Simulation summary

low-density amorphous structure of InGaZnO₄ at 5.53 grams per cubic centimetre, O atom (bonded to 2 In and 2 Zn; 2.47 Å from the defect) at an O vacancy (charge +2; the missing O was bonded to 1 In and 3 Zn; nearest metals Zn at 2.1 Å, In at 2.2 Å, Zn at 2.7 Å, Zn at 2.8 Å and Ga at 3.3 Å) by HSE06 on r2SCAN geometries (remark: such values missed their lab check; a learned potential made the glass) => ¹⁷O quadrupole coupling constant (C_Q) 3.55 MHz
(0001) surface of β-Si₃N₄ with 6.0 OH and 6.0 NH groups per square nanometre, reaction BuSH → SBu* + H* (by S-H scission, opening one of the surface's Si-N bonds; BuSH = butanethiol), lateral cell area: 1.50 nm² by ωB97M-V//r2SCAN+rVV10 (remark: r2SCAN+rVV10 missed its lab check on barriers; a higher saddle may lie on the way; a lower path may exist; the slab has a lower form) => ΔE‡ (from the adsorbed state) 2.53 eV, energy of the transition state with respect to the separated reactants 1.89 eV